{"formula": "NbMoSeS2", "sg": "No. 2", "xc": "r2SCAN meta-GGA", "density ρ [g/cm3]": 5.98, "formation energy with respect to competing phases [meV/atom]": 55, "cohesive energy [eV per atom]": 5.09, "density of states at the Fermi level [per eV per atom]": 0.32}
{"formula": "SrPd2Al3", "sg": "No. 191", "xc": "r2SCAN meta-GGA", "room-temperature resistivity [μΩ cm]": 19.4}
{"formula": "ZrCu2P2", "sg": "No. 164", "xc": "r2SCAN meta-GGA", "net spin moment [μ_B/atom]": 0.00}
{"formula": "NbOsSn", "sg": "No. 216", "xc": "r2SCAN meta-GGA", "net spin moment [μ_B/atom]": 0.00}
{"formula": "GaGeBO4", "sg": "No. 62", "case": "temperature: 300", "xc": "Boltzmann equation in PET-MAD, on a structure that the potential relaxed and DFT didn't", "proportion of lattice thermal conductivity due to interband phonon tunnelling at 300 K (Boltzmann transport, machine-learned interatomic potential) [%]": 6, "proportion of heat-carrying phonon scattering due to 4-phonon interactions at 300 K (Peierls-Boltzmann equation, machine-learning force field) [%]": 4, "mean free path above which phonons carry half of the heat at 300 K (Boltzmann transport, machine-learned potential) [nm]": 39.5}
{"formula": "CuAl11O17", "sg": "P63/mmc", "xc": "r2SCAN meta-GGA", "average volume per atom [Å^3/atom]": 10.4}
{"formula": "Li2TlBi2", "sg": "No. 107", "xc": "r²SCAN+rVV10", "bandwidth of hyperbolic dispersion [eV]": 0.68, "metric chroma (C*)": 5, "L* colour parameter": 88, "a*": -1, "b*": 5, "minimum plasma energy over polarizations [eV]": 1.87}
{"formula": "Mg(BF4)F", "sg": "No. 15", "xc": "r²SCAN+rVV10", "frequency of the lowest Γ-point optical mode [cm-1]": 56, "highest zone-centre phonon wavenumber with the longitudinal-optical (LO) correction [cm-1]": 1198}
{"formula": "Li2BaSnS4", "sg": "No. 121", "xc": "r²SCAN+rVV10", "average volume per atom [Å^3/atom]": 23.6}
{"formula": "TlSiH2Cl", "sg": "No. 11", "xc": "r²SCAN+rVV10", "enthalpy of formation [eV per atom]": -0.43}
{"formula": "Ba2PbZrO6", "sg": "No. 127", "xc": "r2SCAN meta-GGA", "enthalpy of formation [eV per atom]": -2.76}
{"formula": "BaMn2P2", "sg": "No. 139", "xc": "r2SCAN meta-GGA", "hole effective mass in the heaviest direction [m₀]": 1.56, "energy separation between the highest and second-highest valence bands at the VBM k-point [eV]": 0.22, "smallest splitting between the lowest and next conduction bands near the conduction band minimum [eV]": 0.18, "minimum energy spacing between the highest and second-highest valence bands near the band edge [eV]": 0.03}
{"formula": "YbRu2SiP", "sg": "I4mm", "xc": "r2SCAN meta-GGA", "remark": "the magnetic order is undecided", "maximum local magnetic moment [μB]": 0.30, "saturation magnetisation μ_0M_s [T]": 0.04, "absolute spin polarisation at the Fermi level [%]": 51, "E(lowest non-FM order) − E(FM) [meV per magnetic atom]": 2}
{"formula": "FeGeSe2", "sg": "No. 31", "xc": "r²SCAN, averaged at 300 K", "average effective mass of holes [m₀]": 0.27}
{"formula": "B3AsSe6", "sg": "No. 205", "case": "gap: HSE06, wavelength: 589, thickness: 500", "xc": "r²SCAN with independent particles and HSE06's gap, where absorption reaches 1 per μm", "optical absorption edge taken at α = 1 μm⁻¹ [eV]": 3.40}
{"formula": "antimony tribromide", "sg": "No. 161", "xc": "r²SCAN+D3, averaged at 300 K", "average effective mass of holes [m₀]": 0.614}